Computed values

At the r²SCAN level, LaLuAl2O6 (P4/mmm) shows a theoretical bandgap energy of 3.74 eV.
According to DFT-LDA, BaPdSiGe2 (I4mm) (+1.5% biaxial strain in the (001) plane) has a theoretical bandgap energy of 0.00 eV.
According to rev-vdW-DF2, V2Sn2S3Se5 (P3m1) (spins ferromagnetic) has a theoretical bandgap energy of 0.00 eV.
According to RS-DDH, Mg2InSbO6 (R3) has a theoretical bandgap energy of 4.74 eV.
At the GW (G₀W₀@r²SCAN) level, Mg2CdZnS4 (P3m1) ((0001)-plane biaxial strain: +1.2%) shows a theoretical bandgap energy of 3.34 eV.
According to GGA-PBEsol, Ni3B2 (Immm) (+2% uniaxial strain along [001], other dimensions held) has a theoretical bandgap energy of 0.00 eV.
At the r²SCAN level, Hf5In2N3 (R-3m) shows a theoretical bandgap energy of 0.00 eV.
According to HSE, Sn2GeTeSe3 (P1) has a theoretical bandgap energy of 0.00 eV.
At the HSE06+D3 level, carbon dioxide (P42/mnm) (starting from the P41212 structure) shows a theoretical bandgap energy of 8.33 eV.
At the HSE level, PdPbS (Pca21) shows a theoretical bandgap energy of 0.00 eV.
According to r²SCAN, Fe3Ni (P2/m) has a theoretical bandgap energy of 0.00 eV.
At the SCAN+rVV10 level, InAl2GaAs2Sb2 (Cm) shows a theoretical bandgap energy of 0.64 eV.
At the rMS-RPBEl level, CaPt3Si2 (P6/mmm) shows a theoretical bandgap energy of 0.00 eV.
At the MGGAC level, C4H5BrN2O (P-1) (pressurized to 4 GPa) shows a theoretical bandgap energy of 3.93 eV.
According to HSE06+D3(BJ), C2H6N10O2 (P-1) has a theoretical bandgap energy of 4.71 eV.
According to HSE, MgHg3STe3 (Pmm2) has a theoretical bandgap energy of 0.49 eV.
At the OFR2 level, Sc2Ta2BC2 (P1) (using the Sc2Mo2BC2 cell parameters) shows a theoretical bandgap energy of 0.00 eV.
At the HSE06+D3 level, C3H3BrN2O3 (P21/m) (pressurized to 4 GPa) shows a theoretical bandgap energy of 3.92 eV.
At the HSE level, TiPtGe (P4/nmm) (+0.75% biaxial strain in the (001) plane) shows a theoretical bandgap energy of 0.00 eV.
According to HSE, MgHfNi4 (F-43m) ((001)-plane biaxial strain: -1.2%) has a theoretical bandgap energy of 0.00 eV.
At the GGA-PBEsol level, Sn4S3Te (Amm2) ((100)-plane biaxial strain: +1.6%) shows a theoretical bandgap energy of 0.00 eV.
At the HSE level, Ge3Si8C (P3m1) shows a theoretical bandgap energy of 0.00 eV.
At the GGA-PBEsol level, AlGa4NP4 (R3m) ((0001)-plane biaxial strain: -4.5%) shows a theoretical bandgap energy of 0.00 eV.
According to rMGGAC, NiPdIn2 (Pmmm) (chemically ordered, Pmmm) has a theoretical bandgap energy of 0.00 eV.